First-principles data

thermal ALD of Ru on Ru(0001) from Ru(dmpd)2, then CH3CH2I, then H2 (doses: 10 Pa for 2 s then 100 Pa for 10 s then 100 Pa for 10 s, with 5 s purges, dmpd: 2,4-dimethylpentadienyl) was studied in a mean-field microkinetic model on r2SCAN+rVV10//rev-vdW-DF2 (worse than guessing on published processes) (remark: this model missed its lab check; the model has no sink for the precursor's carbon, so any that stays limits growth; no growth of Ru, with solid C favoured; that may be false, as this functional puts deposition too far uphill), where its net areal density of Ru atoms added per cycle at 100 °C equals 0.057 atoms/nm² and its net areal density of Ru atoms added per cycle at 200 °C equals 0.095 atoms/nm².